DFT results

We ran r²SCAN+rVV10 on tetragonal CuGaSe₂ (110) deposited on B3 BeTe (110) and found that its valence offset (film less substrate) is 0.12 eV. When InSe (0001) [P6̄m2] deposited on rhombohedral MoS₂ (0001) is calculated with r²SCAN+rVV10 with HSE06 band edges, the valence offset (film less substrate) is 0.04 eV and the conduction offset (film less substrate) is -0.26 eV. We ran r²SCAN+rVV10 with HSE06 band edges on tetragonal GeO₂ (100) deposited on orthorhombic LiC (011) and found that its valence offset (film less substrate) is -3.14 eV and its conduction offset (film less substrate) is -4.03 eV. When P-4m2 CdZnTe2(100) [zincblende (110)] on F-43m InSb(110) is calculated with r²SCAN+rVV10 with HSE06 band edges (remark: not checked against measurements), the valence offset (film less substrate) is -0.68 eV and the conduction offset (film less substrate) is 0.76 eV. We ran r²SCAN+rVV10 with dielectric-dependent hybrid r²SCAN band edges on tetragonal CdSiAs₂ (110) deposited on tetragonal AgAlS₂ (110) (remark: this method missed its lab check) and found that its valence offset (film less substrate) is 1.36 eV and its conduction offset (film less substrate) is -0.90 eV. When tetragonal MgH₂ (100) deposited on hexagonal MoTe₂ (0001) is calculated with r²SCAN+rVV10 with HSE06 band edges, the valence offset (film less substrate) is -1.83 eV and the conduction offset (film less substrate) is 1.84 eV. We ran r²SCAN+rVV10 with HSE06 band edges on rhombohedral InSe (0001) deposited on tetragonal Ba₄As₂O (001) and found that its valence offset (film less substrate) is -0.79 eV and its conduction offset (film less substrate) is -0.80 eV. When cubic CuBr (110) deposited on tetragonal InGaP₂ (112) [zincblende (110)], lattice match 2 is calculated with r²SCAN+rVV10 (remark: not checked against measurements), the valence offset (film less substrate) is 0.53 eV and the conduction offset (film less substrate) is 0.01 eV. When tetragonal CuAlSe₂ (101) deposited on tetragonal CuInS₂ (101), lattice match 3 is calculated with r²SCAN+rVV10 (remark: this method missed its lab check), the valence offset (film less substrate) is -0.29 eV and the conduction offset (film less substrate) is 0.88 eV. When SiC (110) [F4̄3m] deposited on half-Heusler LiAlGe (110) is calculated with r²SCAN+rVV10 with HSE06 band edges, the valence offset (film less substrate) is -1.81 eV and the conduction offset (film less substrate) is 0.09 eV. When tetragonal AgInSe₂ (110) deposited on cubic GaSb (110) is calculated with DFT-HSE06 (remark: not checked against measurements), the valence offset (film less substrate) is -1.11 eV and the conduction offset (film less substrate) is -0.87 eV. We ran r²SCAN+rVV10 with HSE06 band edges on Cmc21 Cs2Se3(010) on Pnma Sb2S3(100) and found that its valence offset (film less substrate) is 0.84 eV and its conduction offset (film less substrate) is 0.69 eV. When cubic Cs₂PtCl₆ (110) deposited on monoclinic HfSe₃ (101̄) is calculated with r²SCAN+rVV10 with HSE06 band edges, the valence offset (film less substrate) is -2.73 eV and the conduction offset (film less substrate) is -0.40 eV. We ran r²SCAN+rVV10 with HSE06 band edges on antifluorite K₂Te (110) deposited on cubic CdTe (110) and found that its valence offset (film less substrate) is -0.52 eV and its conduction offset (film less substrate) is 0.97 eV. When orthorhombic LaYO₃ (110) deposited on palmierite-type Ba₃V₂O₈ (0001) is calculated with r²SCAN+rVV10 with HSE06 band edges, the valence offset (film less substrate) is 1.65 eV and the conduction offset (film less substrate) is 2.66 eV. We ran DFT-HSE06 on cubic SiGe (110) deposited on tetragonal AlGaAs₂ (100) [zincblende (110)], lattice match 3 (remark: this method missed its lab check) and found that its valence offset (film less substrate) is 0.52 eV and its conduction offset (film less substrate) is -0.22 eV.